Computed values

amorphous indium gallium zinc oxide with an atomic ratio of In:Ga:Zn = 1:3:6, Ga atom (bonded to 4 O; 3.38 Å from the defect) at an O vacancy holding two H (charge 0; as two H on metals; the missing O was bonded to 1 Ga and 3 Zn; nearest metals Ga at 1.6 Å, Zn at 2.1 Å, Zn at 2.2 Å, Zn at 2.7 Å and Zn at 3.4 Å) by r2SCAN (remark: not checked against measurements; a learned potential made the glass; with the core hole its sign may differ) -> Ga 1s binding energy shift without final-state effects, relative to the Ga average in the defect-free film -0.16 eV, initial-state Ga 1s core-level binding energy shift relative to the same atom in the defect-free structure -0.19 eV
F⁻-induced Si–Si bond scission in the silicon model cluster Si(SiH3)F2–SiH3 in water, with 1 more explicit water and 1 M etchant, adduct-forming associative path by ωB97M-V/SMD//B3LYP-D4 (remark: this method missed its lab check; rough, as its top isn't a saddle; with so few waters the barrier may be far off) -> ΔG‡ component at 25 °C from the electronic energy in vacuum 73.1 kJ mol⁻¹, continuum solvation component of the Gibbs free energy barrier at 25 °C -4.5 kJ mol⁻¹, ZPE part of the Gibbs barrier (25 °C) -5.9 kJ mol⁻¹, ΔH_therm contribution to ΔG‡(25 °C) -1.0 kJ mol⁻¹, entropy term (-TΔS) of the free energy barrier at 25 °C 1.1 kJ mol⁻¹
tetragonal SrTiO3 (I4/mcm), Cd on Ti's site, charge -2, atom: Sr with 12 O at 2.59 to 2.98 Å, 3.4 Å from the defect by HSE06 ΔSCF on r2SCAN geometries (remark: such values missed their lab check, which had only other elements) -> Sr 3d XPS chemical shift relative to the defect-free host 0.15 eV
clean NiAl(110) surface, ordered monolayer of the thiol C10H5F17S (R-SH → RS* + ½ H2, R = 1H,1H,2H,2H-perfluorodecyl), 3.46 molecules per square nanometre, with 2 in the computational cell by r2SCAN+rVV10 on rev-vdW-DF2 geometries (remark: this kind of calculation missed its lab check; such changes were mostly too negative) -> work function change upon coating -0.07 eV